1. dissociative electron ionisation of isolated FeH(CO)₄ (products: FeH(CO)₃, CO⁺, 2 e⁻): B2GP-PLYP-D3(BJ)//ωB97X-D3(BJ) (remark: not checked against measurements) 0 K thermochemical limit for the reaction 16.02 eV
2. hydroxylated monoclinic HfO₂(-111) surface (2.3 terminal OH/nm², 2.3 bridging OH/nm²), C atom (bonded to 3 H and N; one of 6 alike) of intact adsorbed HfCp(NMe2)3, θ = 0.76 nm⁻²: r²SCAN ΔSCF on r²SCAN+rVV10 geometries (remark: not checked against measurements) C 1s binding energy shift vs. C bound to 3 H and N in HfCp(NMe2)3 vapor -0.09 eV, initial-state C 1s binding-energy shift vs. C bound to 3 H and N in gas-phase CpHf(NMe2)3 1.24 eV, C 1s binding energy shift due to final-state effects (reference: C attached to 3 H and one N in an isolated CpHf(NMe2)3 molecule) -1.33 eV
3. amorphous InGaZnO₄ with a low mass density of 5.24 g cm⁻³, O atom (bonded to 2 In and 2 Zn; 3.43 Å from the defect) at interstitial H (charge -1; as a hydroxyl; nearest metals Zn at 2.7 Å, In at 2.8 Å, Ga at 2.8 Å, In at 3.0 Å and Zn at 3.1 Å): HSE06 on r²SCAN geometries (remark: such values missed their lab check; a learned potential made the glass; metals trap two of the electrons, and in HSE06 such forms are almost never as stable as charge +1; includes a lasting rearrangement of the glass) ¹⁷O quadrupole coupling C_Q (eQV_zz/h) 1.90 MHz
4. the gas-phase dissociative ionization e⁻ + V(O)H3 → V(O)H2 + H⁺ + 2 e⁻: CCSD(T)//ωB97X-D3(BJ) (remark: not checked against measurements; some of this molecule's thresholds have a large triples correction) 0 K thermochemical limit for the reaction 15.87 eV
5. wet-etch reaction in which OH⁻(aq) breaks the Si-Si bond of silicon native oxide modeled as a SiH(OSiH₃)(SiH₃)-SiH₃ cluster, 3 additional explicit water molecules, 1 M etchant, associative mechanism: PBE0-D3(BJ)/SMD//B3LYP-D4 (remark: this method missed its lab check; the change with temperature is unreliable; rough, as its top isn't a saddle) log10 of the reaction rate per bond in 1/s from the Eyring equation at 80 °C with 1 M etchant 5.8
6. isolated neutral Ca–Cs atom pair, lowest-lying state found, measured from the free-atom dissociation limit: scalar-relativistic r²SCAN (remark: not checked against measurements) interatomic potential energy U(r) at r = 0.6 Å 1057.8 eV, interatomic potential energy U(r) at r = 0.7 Å 637.8 eV, interatomic potential energy U(r) at r = 0.8 Å 412.6 eV, interatomic potential energy U(r) at r = 0.9 Å 280.6 eV, interatomic potential energy U(r) at r = 1 Å 194.8 eV, interatomic potential energy U(r) at r = 1.1 Å 134.7 eV
7. MgO with the sodium chloride structure, (111) epilayer, in-plane strain +1%, space group R-3m, pseudocubic a ≤ b ≤ c, monodomain, strain clamped, T = 0 K: DFT-PBEsol (remark: not checked against measurements; r2SCAN+rVV10 misses the rise in permittivity seen in real (Be,Mg)O films) ⟨εs⟩ 10.6, static out-of-plane permittivity 10.6, static κ along the a axis 10.6, b-axis static k value 10.6, static permittivity parallel to the c axis 10.6
8. indium zinc oxide (amorphous, 1 In per 5 Zn), O atom (bonded to 4 Zn at 1.92 to 2.09 Å), undefected host, quenched structure no. 1: HSE06 on r²SCAN geometries (remark: such values missed their lab check; a learned potential made the glass; the sign means little, as η is near 1) ¹⁷O quadrupole coupling C_Q (eQV_zz/h) 1.61 MHz
9. rhodium metal in Fm-3m, no. 225, self-supporting film (orientation (100), thickness 1.14 nm), 6 atomic layers thick, top surface covered by an ordered fluorine overlayer at 6.9 atoms nm⁻², T = 300 K, current ∥ [011]: DFT-r2SCAN (remark: not checked against measurements) G_ball/W (ΔEF = -0.2 eV) 20.4 G₀/nm, G_ball/W (ΔEF = -0.1 eV) 19.4 G₀/nm, G_ball/W (ΔEF = +0.1 eV) 17.6 G₀/nm, G_ball/W (ΔEF = +0.2 eV) 17.8 G₀/nm
10. initially bare TiN(100), after adsorbing 16.8 O per nm², removal of one surface atom as TiO2(g), 0.71 nm² cell: RPBE//r²SCAN+rVV10 (remark: not checked against measurements; a rebuilt layer, which a real surface needn't reach; an upper bound; the slab may be too thin) energy of removal at the most favourable site found, using surface ligands where any are needed 4.72 eV
11. the reaction Ta(NH2)Br5* → Ta(NH2)Br4* + Br* on N-terminated ε-TaN(10-11): harmonic transition-state theory on RPBE//rev-vdW-DF2 (remark: no saddle, as the path falls straight to the products; a reactant or product has no intact minimum; further bonds break past the saddle) log10(k1/s⁻¹), forward step, T = 200 °C 12.1, log10(k1/s⁻¹), forward step, T = 300 °C 12.1, log10(k1/s⁻¹), forward step, T = 400 °C 12.1
12. rock salt-type Ga₀.₇₅Sc₀.₂₅N:Y (12.5% of cations), stress-free, Ga₃₀Sc₁₂Y₆N₄₈ SQS supercell, one configuration: DFT-PBEsol (remark: not checked against measurements) a 4.403 Å
13. SiO₂ (amorphous, OH surface density 4.1/nm²), etch step (*O)3SiF + CHF3(g) → (*O)2SiF2 + *OCHF2 (CHF3 breaking the Si-O back bond), cleavage of the 1.63 Å bond of the Si initially coordinated by F at 1.58 Å and O at 1.60, 1.61 and 1.63 Å, cell area 1.45 nm²: rev-vdW-DF2//r²SCAN+rVV10 (remark: r2SCAN+rVV10 missed its lab check on barriers; one patch of a glass that a learned potential made; one site of one small amorphous model; the reference surface relaxed to a lower form; the saddle may be that of another motion; the surface is metastable, as it has a lower form) activation barrier relative to the adsorbed reactants 2.25 eV, transition state energy ETS referenced to the free reactants 1.94 eV, reverse barrier 3.31 eV, overall energy barrier (largest rise from any state to a later one) 2.25 eV
14. gas-phase dissociative electron attachment e⁻ + ZnMe(SH) → Zn(SH)⁻ + CH3: B2GP-PLYP-D3(BJ)//ωB97X-D3(BJ) (remark: not checked against measurements) 0 K thermochemical limit for the reaction 1.35 eV
15. Co(C₃H₃O₄)(H₂O)₅⁺ (aq), octahedral, quartet, ligand bound by 1 carboxyl O, protonated at carboxyl O; ligand, in any protonation state: malonate: ωB97M-V/SMD//B3LYP-D4 with no outer waters IAO-derived charge on the cobalt atom 1.43 e, intrinsic atomic orbital charge on the malonate ligand -0.79 e, mean IAO partial charge on the H₂O ligands 0.07 e, most positive H atomic charge (IAO) 0.435 e, Co spin population 2.80
16. silicon in Fd-3m, no. 227, (111) cleavage through a layer of substitutional Sn on Si sites, tin sheet concentration 1.95/nm², equivalent to 1 in every 4 primitive planar cells, neutral supercell, split at an interlayer distance of 2.36 Å: DFT-r2SCAN (remark: on a k-mesh that may miss the band edges) theoretical band gap at a rigid opening of 0.25 Å 0.68 eV, theoretical band gap at a rigid opening of 0.45 Å 0.66 eV, theoretical band gap at a rigid opening of 0.61 Å 0.61 eV, theoretical band gap at a rigid opening of 0.65 Å 0.59 eV, theoretical band gap at a rigid opening of 0.9 Å 0.42 eV, theoretical band gap at a rigid opening of 1.4 Å 0.12 eV
17. indium zinc oxide (amorphous, 1 In per 1 Zn), In atom (neighbours O at 2.04, 2.11, 2.12, 2.27 and 2.40 Å; nearest metal Zn at 3.27 Å; 5.8 Å from the defect) at an O vacancy (charge +1; the missing O was bonded to 1 In and 3 Zn; nearest metals In at 1.8 Å, Zn at 1.9 Å, Zn at 2.2 Å, Zn at 2.6 Å and Zn at 3.3 Å): HSE06 on r²SCAN geometries (remark: not checked against measurements; a learned potential made the glass; it may ionize in a larger cell; this method's Ga and In couplings were 30 to 70% too small in two measured radicals; the isotropic part lacks core polarization; this form is never the stable one in HSE06) isotropic ¹¹⁵In HFCC 57.5 MHz, weakest principal hyperfine coupling to the indium-115 nucleus 56.6 MHz, ¹¹⁵In hyperfine coupling tensor principal component (intermediate in magnitude) 56.7 MHz, largest-magnitude principal value of the ¹¹⁵In hyperfine tensor 59.2 MHz
18. CH₂NC(CH₃)NC on Co(0001): optB88-vdW//rev-vdW-DF2 (remark: the same calculation in rev-vdW-DF2 missed its lab check) formation energy E_f with respect to gaseous CH₄, NH₃ and H₂ 4.86 eV
19. splitting of CH₃C(C)C(CH₂)CH₂* into CH₂CCH₂* and CH₃CC* on the RuAl(100) surface with aluminum as the outermost layer: harmonic transition-state theory on rev-vdW-DF2 (remark: this method missed its lab check on barriers) log10(k1/s⁻¹), forward step, T = 200 °C -3.5, log10(k1/s⁻¹), forward step, T = 300 °C -0.5, log10(k1/s⁻¹), forward step, T = 400 °C 1.6, base-10 logarithm of the per-site reverse rate constant in s⁻¹ at 300 °C and unit coverages 2.6
20. tungsten carbide in P-6m2, no. 187, freestanding [0001]-oriented nanowire, 0.61 nm in diameter,, modeled as a periodic W₄C₄ cell of 8 atoms: PBEsol on rescaled r²SCAN geometries (remark: this method missed its lab check on elements' work functions; partly reconstructed from the ideal cut) work function Φ 4.97 eV
21. gas-phase dissociative ionization e⁻ + nBu → nPr⁺ (rearranged) + CH2 + 2 e⁻, parent molecule: butyl radical: CCSD(T)//ωB97X-D3(BJ) (remark: not checked against measurements) 0 K thermochemical limit for the reaction 11.44 eV
22. titanium disilicide in Fddd, no. 70, diffusion of interstitial Nb, lattice constants ordered as a < b < c: RPBE on r²SCAN geometries (remark: not checked against measurements; a lower, disordered structure isn't counted) diffusion barrier along [101] 1.49 eV, barrier to long-range 3D migration 1.57 eV, transition-state solution energy of Nb, highest saddle, vs. elemental bulk Nb 4.07 eV, energy cost of the true interstitial over the most stable form, where it replaces a host atom on its site 0.28 eV, direct interstitial hopping barrier (no intermediate substitutional configuration) 1.29 eV
23. gaseous CF2Br, name: bromodifluoromethyl radical: r²SCAN-D4//ωB97X-D3(BJ) adiabatic ionisation potential (AIP) 8.43 eV
24. monoclinic gallium(III) oxide, point defect Na_Ga, charge -1, spin 1/2, on the Ga site with 6 O at a mean 2.00 Å, about C1 symmetry, nucleus: O with 2 Ga at 1.90 to 2.05 Å and 1 Na at 2.28 Å, with the most spin: DD-PBE0 on HSE06 geometries ¹⁷O isotropic hyperfine coupling constant -54.5 MHz, A_dip(¹⁷O) (A∥ = A_iso + 2A_dip) -132 MHz, electric quadrupole interaction constant eQV_zz/h of O-17 -14.6 MHz, spin-up minus spin-down electron count in the atom's Voronoi cell 0.894 electrons
25. the gas-phase silylation SiH2I2 + SiH4 → SiH3SiH2I + HI: ωB97M-V//ωB97X-D3(BJ) Eckart tunneling coefficient of the highest-lying transition state at 100 °C 1.4, Eckart tunneling coefficient of the highest-lying transition state at 200 °C 1.2, Eckart tunneling coefficient of the highest-lying transition state at 300 °C 1.1, Eckart tunneling coefficient of the highest-lying transition state at 400 °C 1.1
26. amorphous In-Ga oxide (In:Ga = 1:1), O atom (bonded to 3 In and 1 Ga; 3.89 Å from the defect) at an O vacancy holding one H (charge +1; as H on metal; the missing O was bonded to 1 In and 3 Ga; nearest metals Ga at 1.8 Å, In at 2.0 Å, Ga at 2.5 Å, Ga at 2.7 Å and Ga at 3.0 Å): LAK on r²SCAN geometries (remark: such values missed their lab check; a learned potential made the glass) ¹⁷O quadrupole coupling C_Q (eQV_zz/h) 2.92 MHz
27. gallium phosphide, point defect O_P, charge 0, spin 1/2, about C3v symmetry, nucleus: Ga with 4 P at 2.36 Å, 3.87 Å from the atom with the most spin, mean of 3 alike: r²SCAN on HSE06 geometries spin-up minus spin-down electron count in the atom's Voronoi cell 0.022 electrons
28. BN in F-43m, vacancy of B, in its lowest form at each charge: DFT-r2SCAN (remark: not checked against measurements) lowest diagonal component of the elastic dipole tensor in its principal axes, for charge state -2 and a Fermi level at the valence band edge (positive if it swells the crystal) 0.1 eV, intermediate principal component of the defect elastic dipole in charge state -2, Fermi energy at the valence-band maximum, positive for a defect that expands the host 9.1 eV, largest elastic dipole eigenvalue at charge -2, Fermi energy at the valence-band maximum (positive if the lattice expands) 9.1 eV
29. the aqueous cleavage of the Si-O bond of Si(OH)3-OSi(OH)3 (a cluster model of SiO2) by HF2⁻, 3 further explicit waters, etchant at 1 mol/L, associative path: r²SCAN-D4/SMD//B3LYP-D4 (remark: this method missed its lab check) effective activation Gibbs energy at 25 °C (maximum rise above the lowest preceding minimum, reactants included) 45.5 kJ mol⁻¹, log10 of the reaction rate per bond in 1/s from the Eyring equation at 25 °C with 1 M etchant 4.8
30. a 3-atom Cu cluster on bare β-Si3N4(0001), lowest form found, unreacted with the surface: rev-vdW-DF2 (remark: the same calculation in r2SCAN+rVV10 missed its lab check; the surface is metastable, as it has a lower form) cluster binding energy per atom vs. separated adatoms on the surface (positive = bound) 0.18 eV, dissociation energy for loss of one atom as an isolated adatom 0.17 eV, E/atom above the bulk metal 0.30 eV, mean adsorption energy per atom relative to free atoms (positive = exothermic) 3.30 eV
31. gas-phase dissociative electron attachment e⁻ + GaCl2(OPh) → GaCl(OPh) + Cl⁻: r²SCAN-D4//ωB97X-D3(BJ) (remark: not checked against measurements) 0 K thermochemical limit for the reaction 0.51 eV
32. one Ni atom on free-standing monolayer 1H-MoS2 with two S vacancies, one in each face and as close as they can be, at 4% biaxial tension: HSE06+rVV10 on r²SCAN+rVV10 geometries (remark: not checked against measurements; assumes that the spin changes freely; leaving the opening costs more) penetration barrier through the sheet from the landing site 0.31 eV